- amorphous InGaZnO4 of low density (5.53 g/cm³), O atom (of a hydroxyl; neighbours Ga at 1.94 Å (which has 4 O), Zn at 2.00 Å (4 O), In at 2.34 Å (5 O); H at 1.005 Å; 1.0 Å from the defect) at an O vacancy holding two H (charge +2; as one H on metal and a hydroxyl; the missing O was bonded to 2 In and 1 Zn; nearest metals In at 2.1 Å, In at 2.1 Å, Zn at 2.6 Å, Zn at 3.6 Å and Zn at 3.6 Å): r²SCAN (remark: not checked against measurements; a learned potential made the glass; without the cell's charged background, about 0.2 eV higher per unit of positive charge; with the core hole its sign may differ) initial-state O 1s core-level shift (CLS) from the mean O binding energy in the defect-free film 1.85 eV, initial-state O 1s core-level binding energy shift relative to the same atom in the defect-free structure 1.94 eV